Calculated properties

cubic BN [No. 216], (Mg$_\text{B}$ + C$_\text{B}$) complex, defect charge -1, electron spin 1/2, point symmetry ~C1 | r²SCAN on HSE06 geometries (remark: this charge is never the stable one) | total spin population on the B atoms: 0.19 electrons | total spin population on the C atoms: 0.56 electrons | total spin population on the Mg atoms: 0.01 electrons | total spin population on the N atoms: 0.25 electrons
wurtzite GaN [P63mc], B on Ga's site next to Fe on Ga's site, charge +1, spin 3, about C1 symmetry | HSE06 (remark: a state with opposed spins is lower; not HSE06's ground state) | total spin population on the B atoms: 0.01 electrons | total spin population on the Fe atoms: 4.15 electrons | total spin population on the Ga atoms: 0.08 electrons | total spin population on the N atoms: 1.76 electrons